Calculated properties

ordered Ba0.5Sr0.5CuSi2 in Amm2, orthorhombic (superlattice, 1/1 stacking) was studied in MACE-MPA-0 (machine-learned potential), where its formation energy equals -0.31 eV/atom.

Ni3HgAlGa in Pmmm, orthorhombic (superlattice, 2/2 stacking) was studied in GGA-PBEsol, where its formation energy equals -0.35 eV/atom.

Within MACE-MPA-0 (machine-learned potential), UBiTe in P4/nmm, tetragonal is found to have a formation energy of -0.43 eV/atom.

Within SevenNet-0 (machine-learned potential), Ba2BiSbO6 in C2/m, monoclinic (superlattice, 1/1 stacking) is found to have a formation energy of -2.09 eV/atom.

Within GGA-PBEsol, Mn4Fe in I4/m, tetragonal is found to have a formation energy of 0.08 eV/atom.

Within r²SCAN, V2CoIrNi2Si6 in Pc, monoclinic (superlattice, 2/2 stacking) is found to have a formation energy of -0.45 eV/atom.

Within PET-MAD-S 1.6 (machine-learned potential), Ba2MgZnN in P4/mmm, tetragonal is found to have a formation energy of -0.38 eV/atom.

SbAs5 in Cm was studied in r²SCAN (remark: doubtful: it includes the strain energy of another functional's geometry), where its formation energy equals 0.03 eV/atom.